| Formula | Symmetry | Functional | Energy of mixing ΔE_mix (reference states: Ti2Si and Nb2Si, both in space group I4/mcm) [meV per atom] |
|---|---|---|---|
| TiNbSi (titanium niobium silicide) | Ima2 | RPA@r2SCAN | -19.14 |